Simulation summary

a capacitor stack at 0 V (film: wurtzite Al0.67Sc0.33N (0001), both electrodes: Zr (0001)) (8 cation planes thick, ordered alloy with zigzag chains of the rarer cation, hcp Zr strained to fit the film, single domain, at the interface that the polarization points toward) was studied in r2SCAN+rVV10 (remark: not checked against measurements; an interface reacted), where its density of atomic contacts across the interface between film-side N and electrode-side Zr equals 28.9 per nm², its shortest N(film)–Zr(electrode) distance equals 2.21 Å, its mean contact distance between the film's nitrogen and the electrode's zirconium atoms equals 2.39 Å, its density of atomic contacts across the interface between film-side Al and electrode-side Zr equals 21.7 per nm², its shortest Al(film)–Zr(electrode) distance equals 2.89 Å and its mean contact distance between the film's aluminum and the electrode's zirconium atoms equals 2.95 Å.